Simulation summary

| Formula | Space group | Case | Theory | Remark | Result |
|---|---|---|---|---|---|
| FeGeOSe | Pca21 | sheet, 2 layers | vdW-DF-cx | not the ground state; doubtful: the cells may differ in a second way, such as a distortion that only some of them made, so their differences needn't come from the stated change | largest on-site spin moment 3.483 μ_B |
| K4IrO4 | C2/m, No. 12 | chlorine atom occupying an oxygen lattice site (Cl_O), site fraction 1/16 | HSE06 | - | a 9.293 Å; length of lattice vector b 6.401 Å; cell parameter along the c axis 6.253 Å; mean distance between the dopant and the closest atom 2.522 Å; relative change in volume per atom 2.548 % |
| SrPtZn(11-20) slab | P-6m2, No. 187 | thickness t = 8.6 Å | r2SCAN+rVV10 | doubtful | density of electronic states g(E) within roughly 0.2 eV on either side of the Fermi level 0.423 states/eV per atom |
| Co2HfSi2 | I4/mmm, No. 139 | antimony atom occupying a silicon lattice site (Sb_Si), site fraction 1/10 | HSE06 | - | density of electronic states g(E) within roughly 0.4 eV on either side of the Fermi level 0.299 states/eV per atom |
| ScIn4AlN6 | C2 | neutral Al-on-In antisite (site 4 of 4), 36-atom cell, from the pure elements | HSE06 | doubtful: it includes the strain energy of another functional's geometry | energy of formation -2.75 eV |
| Ga8S8Te3Se | Pmm2, No. 25 | - | PET-OMat-S (machine-learned potential) | - | formation energy from the elements -0.59 eV atom⁻¹ |
| Ag3Cu7 | P4/mmm | (101) surface, 8.4 Å film | r2SCAN | - | E_vac − EF 4.30 eV |
| BaScAuS3(010) slab | P2_1/m, No. 11 | thickness t = 3.9 Å | HISS | - | calculated Eg 4.07 eV |
| BaSrNCl | R3m | - | PBEsol | - | volume per atom 24.4 Å3/atom |
| Al5P2As3(100) slab | C2, No. 5 | thickness t = 13.3 Å | LDA | - | ionization energy 5.04 eV |
| HfZr3NbN5 | Cm | O substituting for N (site 5 of 5), 1 in 15 | HSE06 | - | substitutional energy -1.44 eV |
| Ga3AlAs2Sb2 | Amm2, No. 38 | - | MACE-MPA-0+D3(BJ) (machine-learned potential) | - | B0 60 GPa |
| Na2CrF4 | P21/c | (010) surface, 14.0 Å film | r2SCAN | - | ionization energy 2.77 eV |
| La2ZnCrO6 | R-3 | - | PBEsol | - | volume per atom 11.7 Å3/atom |
| Rh2NiAl4 | R-3m | (0001) surface, 6.7 Å film | r2SCAN | - | mean distance to the closest neighbouring atom 2.455 Å; z_max − z_min of the slab's atomic positions 4.899 Å; min. internuclear distance 2.449 Å |
| BaMn2Bi2 | I4/mmm, No. 139 | antimony atom occupying a bismuth lattice site (Sb_Bi), site fraction 1/10 | PBEsol | not the ground state; doubtful: it relaxed to a cell whose proportions differ from the given one's by over 8% | density of electronic states g(E) within roughly 0.4 eV on either side of the Fermi level 0.830 states/eV per atom; spin polarization near the Fermi level -39.42 %; cell spin magnetic moment 38.59 μ_B; largest on-site spin moment 3.810 μ_B |
| YScInN3(010) slab | Pmmn, No. 59 | thickness t = 4.7 Å | SCAN+rVV10 | - | calculated Eg 1.74 eV |
| Ba3CrN3(0001) slab | P6_3/m, No. 176 | thickness t = 5.4 Å | WC | doubtful: it includes the strain energy of another functional's geometry | γ_surf 0.62 J/m² |
| CaIn2PbBr6 | R3 | - | PBEsol | - | B0 21 GPa |
| HfNb2Zr3GeSi2 | Amm2, No. 38 | - | r2SCAN+rVV10 | - | density of electronic states g(E) within roughly 0.4 eV on either side of the Fermi level 0.451 states/eV per atom |
| AcTlSe2 | R-3m | (11-20) surface, 11.3 Å film | PET-MAD-S 1.6 (machine-learned potential) | - | γ_surf 0.66 J/m² |
| Gd2ZrO5(001) slab | Cmcm, No. 63 | thickness t = 5.4 Å | r2SCAN | - | largest on-site spin moment 6.749 μ_B |
| CaSiN2 | I-42d, No. 122 | germanium atom occupying a silicon lattice site (Ge_Si), site fraction 1/16 | HSE06 | - | a 5.228 Å; cell parameter along the c axis 7.055 Å; average distance from the impurity site to the 4 nearest atoms 1.851 Å; relative change in volume per atom 0.637 % |
| Au4Cu2Zn3(001) slab | C2/m, No. 12 | thickness t = 11.8 Å | r2SCAN | - | γ_surf 0.91 J/m² |